{"formula": "In-Ga-O in the amorphous phase (In:Ga at. ratio 1:1)", "case": "Ga atom (bonded to 4 O; 3.04 Å from the defect) at an O vacancy holding one H (charge -1; as H on metal; the missing O was bonded to 1 In and 3 Ga; nearest metals In at 1.5 Å, Ga at 1.7 Å, Ga at 2.1 Å, Ga at 2.7 Å and Ga at 3.0 Å)", "xc": "LAK on r²SCAN geometries", "remark": "such values missed their lab check; a learned potential made the glass; metals trap two of the electrons, and in HSE06 such forms are almost never as stable as charge +1; includes a lasting rearrangement of the glass", "quadrupole coupling C_Q of ⁷¹Ga [MHz]": 14.5}